Computed values

Q: What does PBEsol+DMFT give for Ti3AlC in Pm-3m?
A: The maximum long-time d-shell magnetic moment in the paramagnetic phase is 0.120 Bohr magnetons, the instantaneous d-shell moment (maximum over sites) is 1.601 Bohr magnetons and the quasiparticle mass enhancement is 1.182.

Task: estimate the PBEsol+DMFT result for the zinc manganese oxide Zn₃MnO₄ in #47.
Answer: maximum long-time d-shell magnetic moment in the paramagnetic phase 4.831 Bohr magnetons and instantaneous d-shell moment (maximum over sites) 4.848 Bohr magnetons

Task: estimate the PBEsol+DMFT result for CuFeS₂ (copper iron sulfide) in #82 (ε_[001] = +1.5%, uniaxial).
Answer: maximum long-time d-shell magnetic moment in the paramagnetic phase 2.300 Bohr magnetons and instantaneous d-shell moment (maximum over sites) 2.711 Bohr magnetons

Task: estimate the PBEsol+DMFT result for RuIrCuZn intermetallic in #216 (keeping the FeIrCuZn lattice).
Answer: maximum long-time d-shell magnetic moment in the paramagnetic phase 0.221 Bohr magnetons, instantaneous d-shell moment (maximum over sites) 1.531 Bohr magnetons and quasiparticle mass enhancement 1.152

Task: estimate the PBEsol+DMFT result for FePd5 in R32.
Answer: maximum long-time d-shell magnetic moment in the paramagnetic phase 3.103 Bohr magnetons and instantaneous d-shell moment (maximum over sites) 3.191 Bohr magnetons

Q: What does PBEsol+DMFT give for the hafnium titanium chromium nitride Hf₂TiCrN₄ in #74 (ordered, space group Imma, 46% unlike pairs)?
A: The maximum long-time d-shell magnetic moment in the paramagnetic phase is 1.567 Bohr magnetons, the instantaneous d-shell moment (maximum over sites) is 2.257 Bohr magnetons and the quasiparticle mass enhancement is 3.027.

Q: What does PBEsol+DMFT give for VMnFeMg intermetallic in #216?
A: The maximum long-time d-shell magnetic moment in the paramagnetic phase is 2.875 Bohr magnetons and the instantaneous d-shell moment (maximum over sites) is 3.209 Bohr magnetons.

Q: What does PBEsol+DMFT give for TiWCo₉Cu intermetallic in #160?
A: The maximum long-time d-shell magnetic moment in the paramagnetic phase is 0.704 Bohr magnetons, the instantaneous d-shell moment (maximum over sites) is 1.611 Bohr magnetons and the quasiparticle mass enhancement is 1.951.

Task: estimate the PBEsol+DMFT result for the iron cobalt gold nitride FeCo₅Au₂N₂ in #139.
Answer: maximum long-time d-shell magnetic moment in the paramagnetic phase 2.403 Bohr magnetons and instantaneous d-shell moment (maximum over sites) 2.682 Bohr magnetons

Q: What does PBEsol+DMFT give for Rh₃Ni intermetallic in #194 (under 8 GPa pressure)?
A: The maximum long-time d-shell magnetic moment in the paramagnetic phase is 0.291 Bohr magnetons, the instantaneous d-shell moment (maximum over sites) is 1.298 Bohr magnetons and the quasiparticle mass enhancement is 1.473.

Q: What does PBEsol+DMFT give for the indium molybdenum nitride InMoN₂ in #166?
A: The maximum long-time d-shell magnetic moment in the paramagnetic phase is 0.181 Bohr magnetons, the instantaneous d-shell moment (maximum over sites) is 1.685 Bohr magnetons and the quasiparticle mass enhancement is 1.109.

Task: estimate the PBEsol+DMFT result for the hafnium nickel gallium nitride Hf₄NiGaN₂ in #187.
Answer: maximum long-time d-shell magnetic moment in the paramagnetic phase 0.068 Bohr magnetons, instantaneous d-shell moment (maximum over sites) 1.040 Bohr magnetons and quasiparticle mass enhancement 1.060

Task: estimate the PBEsol+DMFT result for the titanium niobium vanadium nitride TiNbV₂N₄ in #123 ((110) biaxial strain, ε = -1%).
Answer: maximum long-time d-shell magnetic moment in the paramagnetic phase 1.489 Bohr magnetons, instantaneous d-shell moment (maximum over sites) 2.186 Bohr magnetons and quasiparticle mass enhancement 3.361

Task: estimate the PBEsol+DMFT result for Co₆Al intermetallic in #148.
Answer: maximum long-time d-shell magnetic moment in the paramagnetic phase 1.070 Bohr magnetons, instantaneous d-shell moment (maximum over sites) 1.671 Bohr magnetons and quasiparticle mass enhancement 3.443

Q: What does PBEsol+DMFT give for the cesium indium chromium iodide Cs₂InCrI₆ in #225 (remark: not the ground state)?
A: The maximum long-time d-shell magnetic moment in the paramagnetic phase is 3.613 Bohr magnetons and the instantaneous d-shell moment (maximum over sites) is 3.780 Bohr magnetons.

Q: What does PBEsol+DMFT give for Nb6GaBi in Pm-3?
A: The maximum long-time d-shell magnetic moment in the paramagnetic phase is 0.158 Bohr magnetons, the instantaneous d-shell moment (maximum over sites) is 1.742 Bohr magnetons and the quasiparticle mass enhancement is 1.129.